DD-PBE0 on HSE06 geometries run on alpha-aluminium oxide in R-3c, No. 167, gallium–lanthanum defect pair (Ga_Al–La_Al), charge +1, spin 1/2, about C1 symmetry, nucleus: Al with 6 O at 1.79 to 2.04 Å, 2.0 Å from the atom with the most spin (remark: the isotropic part lacks core polarization) finished: ²⁷Al isotropic hyperfine coupling constant = -13.2 MHz, b(²⁷Al) = (A_∥ − A_iso)/2 = 0.63 MHz
HSE06 run on wurtzite aluminium nitride, calcium–calcium defect pair (Ca_Al–Ca_Al), charge +1, spin 3/2, about C1 symmetry, nucleus: Al with 4 N at 1.86 to 1.89 Å, 1.86 Å from the atom with the most spin (remark: the ground state is unsure; the isotropic part lacks core polarization) finished: ²⁷Al isotropic hyperfine coupling constant = -9.51 MHz, b(²⁷Al) = (A_∥ − A_iso)/2 = 0.32 MHz